First-principles data

the reactant complex of the gas-phase protolysis SiF(OH)3 + H2O → Si(OH)4 + HF, singlet by ωB97X-D3(BJ) → d(H–F) for the bond formed by the reaction 3.90 Å, bond order (Mayer) of the H–F bond formed on going from reactants to products 0.00
HfS2 (hafnium disulfide) (P-3m1, #164), 1T, (0001)[-1100] shear deformation, relaxed-stress conditions for all other components by r2SCAN+rVV10 (remark: the indices depend on the axes' setting, which may be turned 180° about c from the usual one) → strain perpendicular to the slip plane at a shear strain of 1.4% 0.0 %, strain perpendicular to the slip plane at a shear strain of 3.5% 0.3 %, strain perpendicular to the slip plane at a shear strain of 7% 1.1 %, strain perpendicular to the slip plane at a shear strain of 10.5% 2.3 %, strain perpendicular to the slip plane at a shear strain of 12.2% 3.1 %, strain perpendicular to the slip plane at a shear strain of 14% 3.9 %
bare Ru(0001), band of the symmetric N-C stretch of CH3 bonded to N (5 modes per cell) at the reacting site after the step Ta(NMe2)5 → Ta(NMe2)4* + NMe2*, 1.0 nm² cell by r2SCAN+rVV10 (remark: the product may have lower forms) → average interatomic distance in the bonds that stretch 1.459 Å, Cartesian IFC between the bonded atoms in the bond direction 18.5 eV/Å²
monoclinic ZrO2 (P21/c), C on O's site next to Cl on O's site, in its lowest form at each charge by r2SCAN meta-GGA (remark: the supercell may bias an open shell's anisotropy; unreliable, as a carrier is only weakly bound; not checked against measurements) → slope of defect formation energy vs. (001) biaxial tensile strain, charge state -2, Fermi level at VBM -380 meV/%, dE_f/dε (uniaxial stress ∥ [100], tensile ε > 0, q = -2, E_F = E_VBM) -129 meV/%
wurtzite GaN (P63mc), Be on Ga's site next to interstitial Li, in its lowest form at each charge by HSE06 hybrid DFT (remark: not checked against measurements) → ΔE_f (q = 0) at a hydrostatic volume change ΔV/V_0 = -1.5% -62 meV, ΔE_f (q = 0) at a hydrostatic volume change ΔV/V_0 = +1.5% 56 meV, E_form(ε_biax = -2%) − E_form(ε_biax = 0), (001) plane, q = 0 -146 meV, E_form(ε_biax = +2%) − E_form(ε_biax = 0), (001) plane, q = 0 103 meV, strain-induced shift in formation energy for the lowest-energy defect orientation, uniaxial stress along [100], -1% strain, q = 0 -23 meV, strain-induced shift in formation energy for the lowest-energy defect orientation, uniaxial stress along [100], +1% strain, q = 0 19 meV
a-GeSe, reaction Ge-Ge + H2 → Ge-H + H-Ge of one molecule with one Ge-Ge bond, lowest-lying among such bonds considered by rev-vdW-DF2 on r2SCAN+rVV10 geometries (remark: the same calculation in r2SCAN+rVV10 missed its lab check on reaction energies; a learned potential made the glass) → energy change on reaction, starting from the free gas and the gas-free glass (negative when favoured) 0.40 eV
clean GaAs(110), O atom (bonded to O, and to 2 Ga of the surface) of intact adsorbed O3, θ = 0.74 nm⁻² by r2SCAN on r2SCAN+rVV10 geometries (remark: at best metastable, as a reacted form is lower; a bond of the surface opens; less sure, as electrons probably drifted into a level that the hole pulls down) → Bader charge of O with the core hole (hole charge included) -0.53 e, core-hole-induced increase in the adsorbate's Bader electron count (overestimates CT) 0.62
α-AlF3(01-12) with one added AlF3 unit, reaction Al(CH3COO)* + 2 F* → AlF2(CH3COO)(g) at the added Al atom (originally bonded to 5 F), 1.92 nm² cell by rev-vdW-DF2//r2SCAN+rVV10 (remark: not checked against measurements; a state may be metastable) → desorption energy of the volatile etch product 2.91 eV
In in place of one Si atom 5.0 Å below the Si/Ti-terminated TiSi(210) surface, axes b < c < a by r2SCAN+rVV10 on rescaled rev-vdW-DF2 geometries (remark: the same calculation in rev-vdW-DF2 missed its lab check on pure metals) → reaction energy of In-for-Si substitution by InH3 gas, with 3/2 H2(g) and solid Si as by-products 0.24 eV
alpha-alumina (R-3c, #167), niobium-for-aluminum substitution (Nb_Al), net magnetization 1 μB (q = +1), 2 μB (q = 0) by DD-r2SCAN (remark: such values missed their lab check) → photon energy of vertical emission on electron capture at charge +1, if radiative 3.27 eV, Franck-Condon photoionization energy for electron release from charge 0 5.77 eV, vertical photoluminescence energy for hole capture at charge 0 4.38 eV, vertical optical transition energy for hole ionization at q = +1 6.88 eV
a-InGaZnO (In:Ga:Zn = 2:1:3), O atom (bonded to 1 In and 4 Zn; 3.39 Å from the defect) at interstitial H (charge -1; as a hydroxyl; nearest metals Zn at 2.3 Å, Zn at 2.3 Å, Zn at 2.5 Å, Zn at 2.6 Å and Zn at 2.8 Å) by LAK on r2SCAN geometries (remark: such values missed their lab check; a learned potential made the glass; metals trap two of the electrons, and in HSE06 such forms are almost never as stable as charge +1; includes a lasting rearrangement of the glass) → ¹⁷O QCC (C_Q) 3.28 MHz
4H-silicon carbide, sulfur–fluorine complex (S_C–F_i), lowest-energy configuration for each charge state by HSE06 hybrid DFT (remark: a charge isn't stable at this strain; not checked against measurements) → ΔE_form (-2% biaxial strain, (001) plane, q = -1, E_F at VBM) 861 meV